DFT results

cubic TiMgF6 [Fm-3m] / WC (remark: doubtful) / direction-averaged hole mass mh (harmonic mean) 3.069 m₀